Simulation summary

| compound | symmetry | method | result |
|---|---|---|---|
| Ra2BeSb2 | Ibam, no. 72 | r2SCAN+rVV10 | average Bader volume of Ra 35.4 Å^3; average Bader volume of Be 4.9 Å^3; average Bader volume of Sb 52.4 Å^3 |
| Ce2SF4 | R-3m, no. 166 | r2SCAN+U | total magnetic moment per atom 0.29 Bohr magnetons per atom |
| Tl2MnCl3F | Immm, no. 71 | r2SCAN+U+rVV10 | maximum sphere-projected spin moment 4.11 Bohr magnetons |
| TaFeRuGe | F-43m, no. 216 | r2SCAN | CIELAB lightness L* 75; CIELAB a* 2; b* (CIELAB color) -1; CIELAB chroma C* 2 |
| CsRuH2Cl8 | C2/m | r2SCAN+rVV10 | electron DOS effective mass 8.2 m₀; Nc at room temperature 5.9e+20 cm^-3; energy difference from the first conduction band to the next with the same spin 0.05 eV; mh 4.8 m₀; hole density-of-states effective mass 8.1 m₀; 300 K effective density of valence-band states NV 5.8e+20 cm^-3 |
| Cs2SiSe4 | C2/m, no. 12 | r2SCAN+rVV10 | E_form -1.05 eV atom⁻¹ |
| MnInTiS3 | Cmcm, no. 63 | r2SCAN | worst-axis ρ0λ 154 ×10⁻¹⁶ Ω m² |
| CuAu4ZnAl2 | R-3m | r2SCAN | calculated band gap in the presence of spin-orbit coupling 0.00 eV |
| Rh2IrS6 | C2/m, no. 12 | r2SCAN | worst-axis ρ0λ 75.6 ×10⁻¹⁶ Ω m² |
| BaSr3Ca2Mo2O12 | R3m | r2SCAN | 5p orbital population per Ba atom (occupied states) 5.9; occupied Ba 5p band center relative to the valence band maximum -10.87 eV; 4d orbital population per Mo atom (occupied states) 3.3; occupied Mo 4d band center relative to the valence band maximum -4.15 eV; 2p orbital population per O atom (occupied states) 5.1; occupied O 2p band center relative to the valence band maximum -1.90 eV |
| C13H7ClF3NO2S | P-1, no. 2 | r2SCAN+rVV10 | 2p orbital population per F atom (occupied states) 5.2; occupied F 2p band center relative to the valence band maximum -6.00 eV |
| FrInTe | Cmcm, no. 63 | r2SCAN+rVV10 | electric field gradient (EFG) Vzz at francium nuclei -6.62 ×10²¹ V/m²; Fr quadrupolar asymmetry parameter ηQ 0.04; electric field gradient (EFG) Vzz at indium nuclei -13.1 ×10²¹ V/m²; In quadrupolar asymmetry parameter ηQ 0.48; magnitude of CQ(In) 244 MHz; highest zero-field quadrupole resonance frequency of the In nuclei 39.9 MHz |